| Crystal | System | Method | Remark | Result |
|---|---|---|---|---|
| cyclo[C(CH<sub>2</sub>CH<sub>3</sub>)CH<sub>2</sub>CH<sub>2</sub>CH<sub>2</sub>CH<sub>2</sub>CH<sub>2</sub>]* → cyclo[C(CH<sub>2</sub>CH<sub>3</sub>)CH<sub>2</sub>CH<sub>2</sub>CH<sub>2</sub>CH<sub>2</sub>CH]* + H* on Ru(10-11) | - | harmonic transition-state theory on RPBE//rev-vdW-DF2 | - | log10 k<sub>fwd</sub> (s⁻¹) at 200 °C 11.6; log10 k<sub>fwd</sub> (s⁻¹) at 300 °C 12.0; log10 k<sub>fwd</sub> (s⁻¹) at 400 °C 12.2; base-10 logarithm of the per-site reverse rate constant in s⁻¹ at 300 °C and unit coverages 7.0 |
| clean Si(111)-2×2 with adatoms | band of the antisymmetric Si-H stretch of SiH2 bonded to Cl and Si (one mode per cell) at the reacting site after the step SiH2Cl2(g) → SiH2Cl* + Cl* (at an adatom and the nearest rest atom (bare Si and bare Si)), 1.5 nm² supercell | PBEsol | not checked against measurements; the product may have lower forms | infrared intensity I<sub>⊥</sub> (per cell, field perpendicular to the surface plane) 0.0 km/mol |
| 2H-WS<sub>2</sub> (P63/mmc) substitutionally doped with phosphorus to 5.7×10²⁰ cm⁻³ (1.56% of the sulfur sites) | layered crystal in bulk form, ordered neutral dopants, lattice vectors from the r2SCAN+rVV10-relaxed undoped crystal | r2SCAN+rVV10 | not checked against measurements | average relative lattice constant change expected on relaxing the supercell -0.136 %; c-axis lattice strain upon cell relaxation -0.689 %; basal-plane strain upon cell relaxation 0.141 %; dopant-induced linear strain normalized to dopant density -2.36 Å^3; calculated lattice-strain component of ΔE<sub>g</sub> upon doping -0.038 eV |
| the gas-phase dissociation Mn(CO)3⁻ → Mn(CO)2⁻ + CO | - | ωB97M-V//ωB97X-D3(BJ) | not checked against measurements; a ground state's spin is unsure; spin-contaminated | 0 K dissociation energy 1.28 eV |
| amorphous indium gallium oxide with an atomic In:Ga ratio of 2:1 | O atom (bonded to 3 In and 1 Ga; 3.20 Å from the defect) at an O vacancy (charge 0; the missing O was bonded to 1 In and 2 Ga; nearest metals In at 1.7 Å, Ga at 1.8 Å, Ga at 2.5 Å, Ga at 3.3 Å and In at 3.4 Å) | r2SCAN | not checked against measurements; a learned potential made the glass; includes a lasting rearrangement of the glass; with the core hole its sign may differ | O 1s binding energy shift without final-state effects, relative to the O average in the defect-free film 0.30 eV; initial-state O 1s core-level shift (CLS) from the same atom's binding energy in the pristine structure -0.16 eV |
| reaction cyclo[CH(SiH)CHCHCHCH]* → cyclo[CH(Si)CHCHCHCH]* + H* on Si-terminated C49-TiSi2(021) (axes a < c < b) | - | harmonic transition-state theory on rev-vdW-DF2 | this method missed its lab check on barriers | log10 k<sub>fwd</sub> (s⁻¹) at 200 °C 8.8; log10 k<sub>fwd</sub> (s⁻¹) at 300 °C 9.9; log10 k<sub>fwd</sub> (s⁻¹) at 400 °C 10.7; base-10 logarithm of the per-site reverse rate constant in s⁻¹ at 300 °C and unit coverages 7.1 |
| gas-phase dissociation GeH3(iPr)⁺ → GeH2(iPr) + H⁺ | - | ωB97M-V//ωB97X-D3(BJ) | not checked against measurements | 0 K dissociation energy 8.06 eV |
| titanium-doped tetragonal-phase Hf<sub>0.5</sub>Zr<sub>0.5</sub>O<sub>2</sub> (P42/nmc), doping level 6.25% of cation sites | epitaxial constraint: polar phase (111), biaxial strain -2%, orientation of lowest energy for this phase, 1 SQS, Hf<sub>15</sub>Zr<sub>15</sub>Ti<sub>2</sub>O<sub>64</sub> | HSE06 on r2SCAN+rVV10 geometries | the same calculation in r2SCAN+rVV10 missed its lab check; the tetragonal cell is distorted, and is tetragonal only on average | energy relative to the polar orthorhombic Pca2_1 film -15.6 meV per formula unit |
| the reaction AlBr2I* → AlBr2* + I* on Al-terminated Al3Ti(110) | - | rev-vdW-DF2 | this method puts whole depositions too far uphill | ΔE of reaction with adsorbates at infinite separation 0.00 eV |
| isolated neutral Sc–Pb diatomic system | lowest electronic state found, head-on collision, vs. center-of-mass energy | scalar-relativistic CCSD(T) | not checked against measurements | distance of closest approach at 300 eV 0.895 Å; distance of closest approach at 1000 eV 0.650 Å; distance of closest approach at 3000 eV 0.4593 Å |
| isolated neutral Ti–As diatomic system | lowest electronic state found, unrestricted calculation | scalar-relativistic r2SCAN | - | difference between the numbers of majority- and minority-spin electrons at 2 Å 1 |
| the gas-phase dissociative electron attachment e⁻ + BF3 → BF2 + F⁻ | - | r2SCAN-D4//ωB97X-D3(BJ) | not checked against measurements | E<sub>th</sub> (thermochemical, 0 K) 3.84 eV |